crystal	symmetry	theory	result
perovskite-type Sc$_3$InB	-	DFT-r2SCAN	number of electrons in occupied 3d states per Sc atom 1.7; centre of gravity of the occupied Sc 3d states with respect to the Fermi energy -1.15 eV; number of electrons in occupied 5s states per In atom 1.3; centre of gravity of the occupied In 5s states with respect to the Fermi energy -5.07 eV; number of electrons in occupied 5p states per In atom 2.9; centre of gravity of the occupied In 5p states with respect to the Fermi energy -1.04 eV
orthorhombic Ga3 Rh4 Y2	Cmce, orthorhombic	DFT-r2SCAN	number of electrons in occupied 4p states per Ga atom 2.1; centre of gravity of the occupied Ga 4p states with respect to the Fermi energy -3.20 eV
cubic Co2 Cr1 Si1	Fm$\bar{3}$m, cubic	DFT-r2SCAN	number of electrons in occupied 3d states per Co atom 7.9; centre of gravity of the occupied Co 3d states with respect to the Fermi energy -2.30 eV; number of electrons in occupied 3d states per Cr atom 5.2; centre of gravity of the occupied Cr 3d states with respect to the Fermi energy -2.11 eV; number of electrons in occupied 3p states per Si atom 3.1; centre of gravity of the occupied Si 3p states with respect to the Fermi energy -4.74 eV
cubic ReO$_3$	-	DFT-r2SCAN	number of electrons in occupied 5d states per Re atom 4.1; centre of gravity of the occupied Re 5d states with respect to the Fermi energy -6.06 eV; number of electrons in occupied 2p states per O atom 4.8; centre of gravity of the occupied O 2p states with respect to the Fermi energy -4.93 eV
monoclinic Au1 Ba1 Bi2 Rh1	P2$_1$/m, monoclinic	r2SCAN+rVV10	number of electrons in occupied 5p states per Ba atom 6.0; centre of gravity of the occupied Ba 5p states with respect to the Fermi energy -13.66 eV; number of electrons in occupied 4d states per Rh atom 8.6; centre of gravity of the occupied Rh 4d states with respect to the Fermi energy -2.13 eV; number of electrons in occupied 5d states per Au atom 9.8; centre of gravity of the occupied Au 5d states with respect to the Fermi energy -4.43 eV
monoclinic Ir1 Se6 Ta2	C2/m, monoclinic	r2SCAN+rVV10	number of electrons in occupied 5d states per Ir atom 7.7; centre of gravity of the occupied Ir 5d states with respect to the Fermi energy -4.29 eV; number of electrons in occupied 5d states per Ta atom 3.8; number of electrons in occupied 4p states per Se atom 4.3; centre of gravity of the occupied Se 4p states with respect to the Fermi energy -4.22 eV
pseudolyonsite (Cu$_3$V$_2$O$_8$)	-	DFT-r2SCAN	number of electrons in occupied 3d states per Cu atom 9.2; DOS-weighted average of E − E$_{VBM}$ over occupied Cu 3d states -2.22 eV; number of electrons in occupied 3d states per V atom 2.9; DOS-weighted average of E − E$_{VBM}$ over occupied V 3d states -3.95 eV; number of electrons in occupied 2p states per O atom 4.9; DOS-weighted average of E − E$_{VBM}$ over occupied O 2p states -3.43 eV
Ba12Pt2Ag5	C2/m	DFT-r2SCAN	number of electrons in occupied 5p states per Ba atom 6.0; centre of gravity of the occupied Ba 5p states with respect to the Fermi energy -14.57 eV; number of electrons in occupied 5d states per Pt atom 9.5; centre of gravity of the occupied Pt 5d states with respect to the Fermi energy -3.21 eV; number of electrons in occupied 4d states per Ag atom 9.9; centre of gravity of the occupied Ag 4d states with respect to the Fermi energy -5.02 eV
rhombohedral Li1 N1 Pa1 Se1	R$\bar{3}$m, rhombohedral	DFT-r2SCAN	number of electrons in occupied 6d states per Pa atom 1.9; DOS-weighted average of E − E$_{VBM}$ over occupied Pa 6d states -4.28 eV; number of electrons in occupied 5f states per Pa atom 1.6; DOS-weighted average of E − E$_{VBM}$ over occupied Pa 5f states -1.92 eV; number of electrons in occupied 2p states per N atom 3.7; DOS-weighted average of E − E$_{VBM}$ over occupied N 2p states -3.99 eV
Ag2Zn2Ga3	C2/m	DFT-r2SCAN	number of electrons in occupied 4p states per Ga atom 2.6; centre of gravity of the occupied Ga 4p states with respect to the Fermi energy -3.81 eV
trigonal Pt2 Rh1 Si2 Y1	P$\bar{3}$m1, trigonal	DFT-r2SCAN	number of electrons in occupied 3p states per Si atom 2.9; centre of gravity of the occupied Si 3p states with respect to the Fermi energy -4.42 eV
monoclinic As5 I1 Te7	Cm, monoclinic	r2SCAN+rVV10	number of electrons in occupied 4s states per As atom 1.9; DOS-weighted average of E − E$_{VBM}$ over occupied As 4s states -10.80 eV; number of electrons in occupied 4p states per As atom 3.0; number of electrons in occupied 5s states per Te atom 1.9; DOS-weighted average of E − E$_{VBM}$ over occupied Te 5s states -11.08 eV; number of electrons in occupied 5p states per Te atom 4.1
monoclinic Au5 Ga1	P2$_1$/m, monoclinic	DFT-r2SCAN	number of electrons in occupied 5d states per Au atom 9.7; centre of gravity of the occupied Au 5d states with respect to the Fermi energy -4.58 eV; number of electrons in occupied 4s states per Ga atom 1.5; centre of gravity of the occupied Ga 4s states with respect to the Fermi energy -6.61 eV; number of electrons in occupied 4p states per Ga atom 2.4; centre of gravity of the occupied Ga 4p states with respect to the Fermi energy -4.39 eV
tetragonal Ca2 Ga4 Sn1 Zn3	P$\bar{4}$m2, tetragonal	DFT-r2SCAN	number of electrons in occupied 5s states per Sn atom 1.3; centre of gravity of the occupied Sn 5s states with respect to the Fermi energy -8.23 eV; number of electrons in occupied 5p states per Sn atom 2.9; centre of gravity of the occupied Sn 5p states with respect to the Fermi energy -4.12 eV
rhombohedral Sb1 Sc2 Te1	R$\bar{3}$m, rhombohedral	r2SCAN+rVV10	number of electrons in occupied 3d states per Sc atom 1.9; centre of gravity of the occupied Sc 3d states with respect to the Fermi energy -2.83 eV; number of electrons in occupied 5s states per Sb atom 1.6; centre of gravity of the occupied Sb 5s states with respect to the Fermi energy -10.11 eV; number of electrons in occupied 5p states per Sb atom 4.0; centre of gravity of the occupied Sb 5p states with respect to the Fermi energy -3.20 eV
triclinic Fe3 S4	P$\bar{1}$, triclinic	DFT-r2SCAN	number of electrons in occupied 3d states per Fe atom 6.4; centre of gravity of the occupied Fe 3d states with respect to the Fermi energy -3.67 eV; number of electrons in occupied 3p states per S atom 4.6; centre of gravity of the occupied S 3p states with respect to the Fermi energy -3.98 eV
double perovskite Ca$_2$CrMoO$_6$	-	r2SCAN+U	number of electrons in occupied 3d states per Cr atom 4.1; DOS-weighted average of E − E$_{VBM}$ over occupied Cr 3d states -3.01 eV; number of electrons in occupied 4d states per Mo atom 3.5; DOS-weighted average of E − E$_{VBM}$ over occupied Mo 4d states -5.12 eV; number of electrons in occupied 2p states per O atom 5.1; DOS-weighted average of E − E$_{VBM}$ over occupied O 2p states -3.93 eV
monoclinic In2 Nb1 Ti2	C2/m, monoclinic	DFT-r2SCAN	number of electrons in occupied 3d states per Ti atom 2.8; centre of gravity of the occupied Ti 3d states with respect to the Fermi energy -1.16 eV; number of electrons in occupied 4d states per Nb atom 4.5; centre of gravity of the occupied Nb 4d states with respect to the Fermi energy -1.47 eV; number of electrons in occupied 5s states per In atom 1.1; centre of gravity of the occupied In 5s states with respect to the Fermi energy -5.92 eV
monoclinic O6 Rh1 Sr2 Te1	C2/m, monoclinic	DFT-r2SCAN	number of electrons in occupied 4d states per Rh atom 7.6; DOS-weighted average of E − E$_{VBM}$ over occupied Rh 4d states -1.82 eV; number of electrons in occupied 5s states per Te atom 0.8; DOS-weighted average of E − E$_{VBM}$ over occupied Te 5s states -10.77 eV; number of electrons in occupied 5p states per Te atom 1.3; DOS-weighted average of E − E$_{VBM}$ over occupied Te 5p states -6.75 eV
monoclinic Ca3 Pt1 Zn3	C2/m, monoclinic	DFT-r2SCAN	number of electrons in occupied 5d states per Pt atom 9.5; centre of gravity of the occupied Pt 5d states with respect to the Fermi energy -3.21 eV; number of electrons in occupied 3d states per Zn atom 10; centre of gravity of the occupied Zn 3d states with respect to the Fermi energy -7.36 eV
NaPH2	C2/c	DFT-r2SCAN	number of electrons in occupied 3p states per P atom 4.0; DOS-weighted average of E − E$_{VBM}$ over occupied P 3p states -2.54 eV; number of electrons in occupied 1s states per H atom 1.0; DOS-weighted average of E − E$_{VBM}$ over occupied H 1s states -6.88 eV
Ti6Ir5Cu	Immm	DFT-r2SCAN	number of electrons in occupied 3d states per Ti atom 2.8; centre of gravity of the occupied Ti 3d states with respect to the Fermi energy -2.80 eV; number of electrons in occupied 5d states per Ir atom 8.0; centre of gravity of the occupied Ir 5d states with respect to the Fermi energy -3.79 eV; number of electrons in occupied 3d states per Cu atom 9.7; centre of gravity of the occupied Cu 3d states with respect to the Fermi energy -3.53 eV
TlPt2S3	P-3m1	DFT-r2SCAN	number of electrons in occupied 6s states per Tl atom 1.9; DOS-weighted average of E − E$_{VBM}$ over occupied Tl 6s states -4.76 eV; number of electrons in occupied 6p states per Tl atom 1.0; number of electrons in occupied 5d states per Pt atom 8.5; DOS-weighted average of E − E$_{VBM}$ over occupied Pt 5d states -3.20 eV; number of electrons in occupied 3p states per S atom 4.4
tetragonal Cu1 Rh4 Sn3 Sr2	P$\bar{4}$m2, tetragonal	DFT-r2SCAN	number of electrons in occupied 5p states per Sn atom 2.8; centre of gravity of the occupied Sn 5p states with respect to the Fermi energy -3.05 eV
triclinic C$_{18}$H$_{19}$NO	P$\bar{1}$, triclinic	r2SCAN+rVV10	number of electrons in occupied 2p states per N atom 3.2; DOS-weighted average of E − E$_{VBM}$ over occupied N 2p states -4.47 eV
Rb2K3AgBr6	C2/m	r2SCAN+rVV10	number of electrons in occupied 4p states per Br atom 5.7; DOS-weighted average of E − E$_{VBM}$ over occupied Br 4p states -1.46 eV
hexagonal F1 Gd3 O12 Se4	P6$_3$mc, hexagonal	DFT-r2SCAN	number of electrons in occupied 5d states per Gd atom 1.1; DOS-weighted average of E − E$_{VBM}$ over occupied Gd 5d states -3.29 eV; number of electrons in occupied 4f states per Gd atom 7.1; DOS-weighted average of E − E$_{VBM}$ over occupied Gd 4f states -2.57 eV; number of electrons in occupied 4p states per Se atom 2.1; DOS-weighted average of E − E$_{VBM}$ over occupied Se 4p states -4.57 eV
tetragonal Ni4 Sc5 Zr1	P4/mmm, tetragonal	DFT-r2SCAN	number of electrons in occupied 3d states per Sc atom 1.9; centre of gravity of the occupied Sc 3d states with respect to the Fermi energy -1.97 eV; number of electrons in occupied 4d states per Zr atom 3.3; centre of gravity of the occupied Zr 4d states with respect to the Fermi energy -1.02 eV; number of electrons in occupied 3d states per Ni atom 8.9; centre of gravity of the occupied Ni 3d states with respect to the Fermi energy -2.10 eV
monoclinic Au4 In1	P2$_1$/c, monoclinic	DFT-r2SCAN	number of electrons in occupied 5d states per Au atom 9.7; centre of gravity of the occupied Au 5d states with respect to the Fermi energy -4.44 eV; number of electrons in occupied 5s states per In atom 1.5; centre of gravity of the occupied In 5s states with respect to the Fermi energy -5.51 eV; number of electrons in occupied 5p states per In atom 2.1; centre of gravity of the occupied In 5p states with respect to the Fermi energy -3.83 eV
triclinic C$_{18}$H$_{20}$	P$\bar{1}$, triclinic	r2SCAN+rVV10	number of electrons in occupied 2p states per C atom 3.1; DOS-weighted average of E − E$_{VBM}$ over occupied C 2p states -4.45 eV; number of electrons in occupied 1s states per H atom 0.7; DOS-weighted average of E − E$_{VBM}$ over occupied H 1s states -5.04 eV
rhombohedral Ca1 Zn3	R$\bar{3}$m, rhombohedral	DFT-r2SCAN	number of electrons in occupied 3d states per Zn atom 10; centre of gravity of the occupied Zn 3d states with respect to the Fermi energy -7.49 eV
monoclinic Au3 Ga1 In1 Sn1	P2$_1$/m, monoclinic	DFT-r2SCAN	number of electrons in occupied 5p states per Sn atom 2.5; centre of gravity of the occupied Sn 5p states with respect to the Fermi energy -3.79 eV